Simulation summary

crystal	case	theory	remark	out-of-plane IR intensity per cell [km/mol]
α-cristobalite SiO2(101) surface with 4.9 single silanol groups per nm²	band of the O-H stretch of OH bonded to Si (one mode per cell) at the reacting site before the step Hf-O-H* + ZrCl4 → Hf-O-ZrCl3* + HCl (earlier: HfCl4 binds at O-H and loses Cl as HCl, then H2O replaces the grafted group's Cl with OH, releasing HCl (three times)), 1.6 nm² cell	rev-vdW-DF2	not checked against measurements	6.3